Simulation summary

PrAg2Ge2 [I4/mmm]; r2SCAN; C11: 149 GPa; C12: 52.3 GPa; C13: 65.9 GPa; C33: 142 GPa; C44: 58.3 GPa; C66: 41.9 GPa
Ti5As3N [P63/mcm, #193]; r2SCAN; interband imaginary permittivity ε″ at 0.5 eV: 62; interband imaginary permittivity ε″ at 0.75 eV: 47; interband imaginary permittivity ε″ at 1 eV: 38; interband imaginary permittivity ε″ at 1.25 eV: 38; interband imaginary permittivity ε″ at 1.5 eV: 29; interband imaginary permittivity ε″ at 2 eV: 17
TlBaPuCl6 [P-31c, #163]; HSE06; calculated min. direct gap: 3.59 eV
C4H8F4O2Te [C2/c, #15]; r2SCAN+rVV10; energy separation between the two highest valence bands: 0.53 eV
SrFeZr2N4 [Cmcm, #63]; r2SCAN; worst-axis resistivity scaling figure of merit ρ0 × λ: 70.2 ×10⁻¹⁶ Ω m²
MgAuO2 [P-1, #2]; r2SCAN+SOC; r2SCAN-calculated gap including spin-orbit effects: 1.10 eV
Zr2TiPdN [P4/mmm, #123]; r2SCAN; absolute value of the nuclear quadrupole coupling constant of titanium: 63.2 MHz; highest NQR transition frequency for Ti: 13.5 MHz; EFG Vzz (N): -1.24 ×10²¹ V/m²; EFG asymmetry parameter η at the N site: 0.00; absolute value of the nuclear quadrupole coupling constant of nitrogen: 0.611 MHz; highest NQR transition frequency for N: 0.458 MHz
FeB2 [P63/mmc, #194]; r2SCAN (remark: metallic, and in good metals electrons carry most of the heat); bulk-to-shear modulus ratio: 1.38; vl: 9.57 km/s; shear sound velocity: 5.80 km/s; vm: 6.41 km/s; Debye temperature (ΘD): 972 K; minimal lattice thermal conductivity (k_min): 3.1 W/(m·K)
ZrNi2B2 [Cmc21]; r2SCAN; formation enthalpy: -0.64 eV/atom
RbEuBi [P4/nmm, #129]; r2SCAN+rVV10; total magnetic moment per atom: 2.33 μ_B/atom
Cr2Ni9Al [P4/mmm]; r2SCAN; density of states at the Fermi level: 0.98 per eV per atom
C10H7ClN4 [P-1]; r2SCAN+rVV10; EFG Vzz (Cl): 33.7 ×10²¹ V/m²; EFG asymmetry parameter η at the Cl site: 0.14; absolute value of the nuclear quadrupole coupling constant of chlorine: 66.5 MHz; highest NQR transition frequency for Cl: 33.3 MHz
MgNiRhZn [F-43m, #216]; r2SCAN; electron occupation of the 3d subshell per nickel atom: 9.1; occupied Ni 3d band center relative to the Fermi level: -1.30 eV; electron occupation of the 4d subshell per rhodium atom: 8.9; occupied Rh 4d band center relative to the Fermi level: -2.12 eV; electron occupation of the 3d subshell per zinc atom: 10; occupied Zn 3d band center relative to the Fermi level: -6.84 eV
Ba2Pt3ZnSn4 [P-4m2, #115]; r2SCAN; C_abs/V of a small sphere in water (400–700 nm): 26 μm²/μm³; C_abs/V of a small sphere in water (700–1350 nm): 6.2 μm²/μm³
BaZnOS [P3m1, #156]; r2SCAN; in-plane (ab) hole effective mass: 1.2 m_0; hole mass parallel to the c-axis: 0.93 m_0
Ti2WSi6 [C222, #21]; r2SCAN; reflectance at 450 nm: 49 %; reflectance at 550 nm: 49 %; reflectance at 633 nm: 43 %; reflectance at 650 nm: 44 %
Ba2Gd(CO3)2F3 [Pbcn, #60]; HSE06; calculated band gap: 7.30 eV
MnRh2Al3 [P4/mmm, #123]; r2SCAN; reflectance at 450 nm: 47 %; reflectance at 550 nm: 49 %; reflectance at 633 nm: 51 %; reflectance at 650 nm: 51 %
C-type RhP3O9 [Cc]; r2SCAN; G: 47.8 GPa; elastic modulus: 116 GPa; ν: 0.21; theoretical density: 3.64 g/cm³; hydrostatic bulk modulus: 66.3 GPa; universal anisotropy index A^U: 0.60
NiAgSn2 [P-3m1, #164]; r2SCAN; interband imaginary permittivity ε″ at 3 eV: 13; interband imaginary permittivity ε″ at 5 eV: 5.1
La12Co5Ru [C2/m]; r2SCAN+rVV10; total magnetic moment per atom: 0.00 μ_B/atom
Rb2Yb2SbAs [P4mm, #99]; r2SCAN+rVV10; volume: 36.5 Å³/atom
InSe2 [Cmcm, #63]; HSE06; calculated E_gap with SO coupling: 0.00 eV
W4BeB3 [Pmm2, #25]; r2SCAN; C_abs/V of a small sphere in water (400–700 nm): 15 μm²/μm³; C_abs/V of a small sphere in water (700–1350 nm): 4.4 μm²/μm³
Rb2VTeSe2 [C2/m, #12]; r2SCAN+rVV10; m*_DOS (electrons): 2.3 m_0; electron effective density of states (Nc) at room temperature: 8.7e+19 cm⁻³; energy of the next same-spin conduction band above the lowest conduction band: 0.07 eV; mh: 5.7 m_0; hole density-of-states effective mass: 7.5 m_0; NV (300 K): 5.1e+20 cm⁻³
RbPbBiO3 [P21/m, #11]; r2SCAN; effective electron mass in the b direction: 0.43 m_0; electron mass in a direction 9° away from the perpendicular to the b–c plane: 0.54 m_0; effective electron mass at 9° to the c direction: 1.9 m_0
NaTl [Cmcm, #63]; r2SCAN; mean Bader effective charge QB of Na: 0.77 e; mean Bader effective charge QB of Tl: -0.77 e
Li3CuHf2Se6 [C2/m]; r2SCAN; volume: 20.1 Å³/atom
Rb3MnNp2Te6 [C2/m, #12]; r2SCAN+rVV10; dNN(Mn–Te): 2.99 Å; dNN(Np–Te): 3.12 Å; dNN(Rb–Te): 3.60 Å
IrPd3B2 [Pm]; r2SCAN; mean Bader effective charge QB of Ir: -0.44 e; mean Bader effective charge QB of Pd: -0.04 e; mean Bader effective charge QB of B: 0.28 e
Sr4Ir2In3 [C2/m, #12]; r2SCAN; bulk elastic modulus: 39 GPa
La2Mg2Co [P4/mmm, #123]; r2SCAN; real permittivity ε′ at 633 nm: -7.1; imaginary part of the relative permittivity at 633 nm: 11